Simulation summary

When TiSiC2 (R3m) is calculated with r²SCAN (remark: without LO-TO splitting), the highest phonon wavenumber at q = 0 (without LO–TO splitting) is 827 cm^-1.
We ran LDA on rhombohedral HgHfBr6 (R-3) and found that its theoretical minimum vertical band gap is 1.458 eV.
When tetragonal TiNbMoGa (P4mm) is calculated with MS0, the cell volume per atom is 16.1 Å^3/atom.
When HfZr5Rh4Cu2 (I4mm) is calculated with r²SCAN, the N(E) within ~0.4 eV of EF is 0.787 states/eV per atom.
When tetragonal SrSnN2 (I-42d) is calculated with RPA@r2SCAN, the heat of formation is -0.47 eV per atom.
We ran PBEsol on orthorhombic ordered Mg0.5Cd0.5Se (Pmc2_1) and found that its heat of formation is -0.89 eV per atom.
When La2CoRh2Ni (C2/m) (+1.6% uniaxial strain along [010]) is calculated with r²SCAN, the softest optical mode frequency at q = 0 (negative if unstable) is 83.43 cm^-1.
We ran r²SCAN on Cu2Sc2STe3 (C2) and found that its theoretical band gap is 0.00 eV.
We ran r²SCAN on tetragonal ordered Cs1.5Rb0.5Te (P-4m2) ((001) plane strained biaxially by -1.5%) and found that its theoretical band gap is 2.14 eV.
When orthorhombic Mn2IrB2 (Cmmm) is calculated with MGGAC, the magnetization M is 1.38 μB per atom.
When triclinic ordered Zn0.5Hg0.5InF5 (P-1) is calculated with DD-r2SCANH, the theoretical minimum vertical band gap is 7.031 eV.
We ran HSE06 on trigonal YAl2S3 (P-3m1) and found that its softest optical mode frequency at q = 0 (negative if unstable) is 117.2 cm^-1.
When RhPtNiAl3 (P3m1) (-1.5% biaxial strain in the (0001) plane) is calculated with BEEF-vdW, the cell volume per atom is 13.4 Å^3/atom.
We ran HISS on VCu5 (Cmmm) (remark: not the ground state; doubtful: the cell isn't fully relaxed) and found that its N(E) within ~0.2 eV of EF is 0.235 states/eV per atom, its electron spin polarization in an energy window around EF is -27.33 % and its max. atomic spin moment ms is 2.497 μ_B.
We ran HSE06 on rhombohedral Na3VS3Se (R3m) and found that its cell volume per atom is 40.7 Å^3/atom.
When hexagonal YAgGa (P-6m2) is calculated with PET-OMAD-S (machine-learned potential), the C44 is 33.38 GPa, the max. Γ phonon freq. (computed cell) is 194.0 cm^-1, the polycrystalline Poisson's ratio ν (Hill average) is 0.280, the longitudinal wave velocity of the polycrystalline aggregate is 4.244 km s⁻¹, the transverse wave speed cT in a polycrystalline solid is 2.348 km s⁻¹ and the elastic Debye temperature θD is 285.0 K.
We ran PBEsol on HfTiNbPd (P4mm) and found that its resistivity–mean free path product in the basal plane is 8.379 10⁻¹⁶ Ω m², its polycrystalline Poisson's ratio ν (Hill average) is 0.344, its longitudinal wave velocity of the polycrystalline aggregate is 4.692 km s⁻¹, its transverse wave speed cT in a polycrystalline solid is 2.289 km s⁻¹ and its elastic Debye temperature θD is 296.8 K.
We ran RPA@r2SCAN on orthorhombic RbLi2F3 (Immm) and found that its heat of formation is -3.05 eV per atom.
When tetragonal ordered Rb0.5K0.5CdAs (P4mm) is calculated with PBEsol, the C44 is 11.56 GPa, the polycrystalline Poisson's ratio ν (Hill average) is 0.253, the longitudinal wave velocity of the polycrystalline aggregate is 3.119 km s⁻¹, the transverse wave speed cT in a polycrystalline solid is 1.793 km s⁻¹ and the elastic Debye temperature θD is 195.6 K.
When Pd2Cd5Cu (Cmmm) is calculated with PBEsol (remark: without LO-TO splitting), the highest phonon wavenumber at q = 0 (without LO–TO splitting) is 192 cm^-1.
When trigonal Ta2HfSi3C6 (P3m1) is calculated with PBEsol (remark: without LO-TO splitting), the highest phonon wavenumber at q = 0 (without LO–TO splitting) is 762 cm^-1.
We ran EAM (force field) on orthorhombic Ag10PtAu (Fmmm) ((100) plane strained biaxially by +1.5%) (remark: without LO-TO splitting) and found that its highest phonon wavenumber at q = 0 (without LO–TO splitting) is 182 cm^-1.
We ran HSE12s+SOC on Sr2Ni2Ru2Si3Ge (C2) (+1.5% biaxial strain in the (001) plane) and found that its theoretical band gap is 0.00 eV.
When orthorhombic Hf3Mn2In (Cmmm) is calculated with HSE06 (remark: doubtful: a missing or small moment may come from starting with too little spin, or none; without LO-TO splitting), the highest phonon wavenumber at q = 0 (without LO–TO splitting) is 242 cm^-1.